crystal	symmetry	case	theory	average displacement of first-nearest-neighbor atoms away from the defect site [Å]	displacement d$_{max}$ of the most displaced host atom [Å]
Mg12In3Ga	P4/mmm	neutral In-on-Mg antisite (site 3 of 5), 32-atom cell	r2SCAN	0.004	0.014
MoNbS$_2$Se$_2$	P$\bar{1}$	neutral selenium-on-sulfur antisite defect (next to 2 Mo and 1 Nb), cell size N$_{atoms}$ = 24	r2SCAN+rVV10	0.038	0.054